DFT results

## Pb2RuBiO6 [P2_1/c]
SevenNet-l3i5 (machine-learned potential) results
remark: not the ground state
min. optical phonon freq. at Γ (imag. as negative): 40.83 1/cm

## ZrReS4 [C2/m]
rVV10 results
min. optical phonon freq. at Γ (imag. as negative): -47.19 1/cm